DFT results

DFT (r2SCAN) predicts that the (100) surface of LaAgCuGe2 (space group I-4m2) (6.4 Å film) has an average distance from each atom to its closest neighbor of 2.643 Å, a film thickness (nucleus to nucleus) of 4.799 Å and a smallest interatomic separation of 2.479 Å. DFT (r2SCAN) predicts that the (111) surface of VRh3 (space group Pm-3m) (6.5 Å film) has an average distance from each atom to its closest neighbor of 2.585 Å, a film thickness (nucleus to nucleus) of 4.240 Å and a smallest interatomic separation of 2.565 Å. DFT (r2SCAN) gives the (111) surface of Mn2Rh6B (space group Fm-3m) (13.4 Å film) an average distance from each atom to its closest neighbor of 2.188 Å, a film thickness (nucleus to nucleus) of 11.32 Å and a smallest interatomic separation of 2.010 Å. DFT (r2SCAN) predicts that CaZnGa3 (100) (space group I-4m2, tetragonal) (film 8.3 angstroms in thickness) has an average distance from each atom to its closest neighbor of 2.660 Å, a film thickness (nucleus to nucleus) of 6.817 Å and a smallest interatomic separation of 2.507 Å.